Within PBEsol on HSE06 geometries, Cl on O's site next to Ta on Zr's site in monoclinic ZrO2 (P21/c) (charge +1, spin 1/2, on the O site with 3 Zr at a mean 2.09 Å, about C1 symmetry, nucleus: Zr with 7 O at 2.05 to 2.26 Å, 3.49 Å from the atom with the most spin) (remark: hardly checked against measurements for such a metal; the isotropic part is numerically unsure by about 3 MHz; the isotropic part lacks core polarization) is found to have a ⁹¹Zr isotropic hyperfine coupling constant of -5.03 MHz.

Within r2SCAN on HSE06 geometries, a C substitutional on O complexed with a F substitutional on O (C(O)–F(O)) in ordered Hf0.5Zr0.5O2 (Pc, no. 7) (polar orthorhombic phase, Hf and Zr in alternate (001) planes, charge -2, spin 1/2, on the O site with 1 Hf and 2 Zr at a mean 2.11 Å and the O site with 2 Hf and 2 Zr at a mean 2.19 Å, about C1 symmetry, nucleus: Zr with 7 O at 2.08 to 2.22 Å, 3.31 Å from the atom with the most spin) (remark: hardly checked against measurements for such a metal; much of the isotropic part may be the PAW potential's error; the isotropic part is numerically unsure by about 3 MHz; the orbital term is left out, and may be large; the isotropic part lacks core polarization; in a test radical the isotropic part was over 25% off the all-electron value) is found to have a ⁹¹Zr isotropic hyperfine coupling constant of 25.1 MHz.

Within hybrid DFT (HSE06), a S substitutional on O complexed with a Zr substitutional on Hf (S(O)–Zr(Hf)) in monoclinic hafnium dioxide (P21/c, no. 14) (charge -1, spin 1/2, on the O site with 3 Hf at a mean 2.08 Å, about C1 symmetry, nucleus: Zr with 6 O at 2.18 to 2.28 Å and 1 S at 2.40 Å, part of the defect and with the most spin) (remark: hardly checked against measurements for such a metal; much of the isotropic part may be the PAW potential's error; the isotropic part is numerically unsure by about 3 MHz; the orbital term is left out, and may be large; the isotropic part lacks core polarization) is found to have a ⁹¹Zr isotropic hyperfine coupling constant of 82.7 MHz.